crystal, space group, system, theory, remark, result
BaIrIn2, Cmcm, "r2SCAN structure, axes a < c < b", LAK + Boltzmann transport with a constant mean free path, the same calculation in r2SCAN missed its lab check; a component's sign depends on the scattering that is assumed; so anisotropic that a polycrystal's value can lie far from the mean, ordinary weak-field Hall coefficient at 295 K (negative if electron-like) (field along a) 0.847 ×10⁻¹⁰ m³/C; ordinary weak-field Hall coefficient at 295 K (negative if electron-like) (field along b) 1.96 ×10⁻¹⁰ m³/C; ordinary weak-field Hall coefficient at 295 K (negative if electron-like) (field along c) 4.22 ×10⁻¹⁰ m³/C; ordinary weak-field Hall coefficient at 295 K (negative if electron-like) (averaged over directions) 2.34 ×10⁻¹⁰ m³/C
CH3C(N)NCCH2 adsorbed on Cu(111), -, -, rev-vdW-DF2, -, net Bader charge on the adsorbate -0.96 e; work function change on adsorption (one adsorbate per 0.9 nm²) -0.33 eV; highest harmonic wavenumber of the adsorbate 3055 cm-1
gas-phase dissociation Rh(MeCp)(C4H6)⁻ (rearranged) → Rh(C4H6) + MeCp⁻, -, ligand: butadiene, ωB97M-V//ωB97X-D3(BJ), not checked against measurements; the ion is at best metastable, dissociation energy at 0 K 2.38 eV
m-HfO₂(001) with TiN(111) top and bottom electrodes, -, O atom (bonded to 2 Hf at 2.11 to 2.36 Å and 3 Ti at 2.12 to 2.38 Å; 1.4 Å outside the electrode's outer plane) in a stack, r2SCAN ΔSCF, atoms' shifts narrowly missed their lab check; one small model of the interface; the oxide's binding energies are probably too high, "core-level O 1s binding energy (from the Fermi level, calibrated to one measured line) 531.66 eV"
AlPd₅I₂, #139, cell and coordinates from the r²SCAN meta-GGA, PBEsol, "without dispersion, so weakly bound layers or chains may lie too far apart", mean Fermi velocity 3.86 ×10⁵ m/s
"a-InGaZnO₄ (low density, 5.24 g/cc)", -, "O atom (bonded to 1 In, 1 Ga and 1 Zn; 3.31 Å from the defect) at an O vacancy holding one H (charge +1; as H on metal; the missing O was bonded to 1 In, 1 Ga and 1 Zn; nearest metals Zn at 1.8 Å, In at 2.0 Å, Ga at 2.8 Å, Zn at 3.0 Å and Zn at 3.3 Å)", HSE06 on r2SCAN geometries, such values missed their lab check; a learned potential made the glass; the structure isn't a minimum in HSE06, quadrupole coupling C_Q of ¹⁷O -4.20 MHz
bare Ru(0001) surface, -, "reaction RuCpEt(CO)2 → Ru(C5H5)Et(CO)* + CO* (RuCpEt(CO)2 = dicarbonyl(cyclopentadienyl)(ethyl)ruthenium) at a full inhibitor layer of acetic acid (bound by AcOH → C2H3O2* + ½ H2; 7.6 per nm²), 1.57 nm² supercell, gas pressure 10 Pa", transition-state theory on optB88-vdW//r2SCAN+rVV10, "not checked against measurements; a surface atom is drawn up, over an unknown barrier; from a constrained structure, not a true saddle; the top may be a constrained point on the way into the layer; with estimated vibrations", log10 of the rate constant of the reaction from the adsorbed state in s⁻¹ (250 °C) -34.8
the Al adatom on Al-terminated L12 Al3Sc(210), -, "ideal cut, lowest-energy termination", RPBE + transition-state theory with r2SCAN vibrations, the same calculation in r2SCAN missed its lab check on pure metals' adatoms; the barrier is too low for transition-state theory; this ideal face wouldn't be stable in equilibrium, log10 of the defect's own diffusion coefficient in cm²/s at 300 °C (along [001]) -3.6
gaseous AlBr3 in the saturated vapor over solid Al2Br6, -, "molecular crystal, sp. gr. P21/c, Z(primitive) = 2", r2SCAN-D4//rev-vdW-DF2, the same calculation in rev-vdW-DF2 missed its lab check on differences between like compounds; melting and decomposition are ignored; a very soft mode may overstate the entropy and pressure, mole fraction (at the temperature where the vapor pressure is 1 Torr) 1.1e-05
cubic diamond (C), -, "Ba on a lattice site, neutral point defects, number density 1·10²⁰ cm⁻³", HSE06 (partly with r2SCAN force constants) + T-matrix and Boltzmann transport, "the same calculation in r2SCAN missed its lab check; from a small supercell, whose images affect the defect strongly", lattice thermal conductivity at 200 K 565 W/(m K); lattice thermal conductivity at 400 K 370 W/(m K); lattice thermal conductivity at 600 K 343 W/(m K)
amorphous In-Ga-O with In:Ga = 1:2, -, "O atom (bonded to 3 Ga; 2.88 Å from the defect) at an O vacancy (charge +2; the missing O was bonded to 1 In and 2 Ga; nearest metals Ga at 2.1 Å, In at 2.1 Å, Ga at 2.2 Å, Ga at 2.6 Å and Ga at 3.4 Å)", r²SCAN, such values missed their lab check; a learned potential made the glass; includes a lasting rearrangement of the glass, quadrupole coupling C_Q of ¹⁷O 4.42 MHz; field-gradient asymmetry η 0.46
amorphous HfO₂ with 6.7 OH/nm², -, "reaction O-H* + MoCl5 → O-MoCl4* + HCl at a full inhibitor layer of ethanol (bound by EtOH + OH* → C2H5O* + H2O; 5.9 per nm²), less one molecule per cell,, 1.19 nm² supercell, gas pressure 10 Pa", transition-state theory on r2SCAN+rVV10, "not checked against measurements; from a constrained structure, not a true saddle; its electronic state is in doubt; one patch of a glass that a learned potential made; the separated products may be too high; with estimated vibrations", "log10 of the net rate per site in s⁻¹, ignoring competing reactions (250 °C) 0.0; log10 of the net rate per site in s⁻¹, ignoring competing reactions (400 °C) 0.1; log10 of the net rate per site in s⁻¹, ignoring competing reactions (550 °C) -0.1"